{"compound": "stibivanite (Sb2VO5)", "space_group": "C2/c", "system": "spins ferromagnetic", "method": "GGA-PBEsol", "maximum site-projected spin moment [μB]": 0.646}
{"compound": "Gd3AsO7", "space_group": "C2221", "system": "on the lattice of Gd3NbO7", "method": "HSE", "maximum site-projected spin moment [μB]": 6.847}
{"compound": "F6MgMn", "space_group": "Fm-3m, cubic", "system": "magnetic ordering: 90° spiral", "method": "r²SCAN", "maximum site-projected spin moment [μB]": 2.401, "relative total energy (ferromagnetic start = 0) [meV per Mn atom]": -1.676}
{"compound": "AgCu2F8Sc", "space_group": "I-4, tetragonal", "method": "HSE", "maximum site-projected spin moment [μB]": 0.851}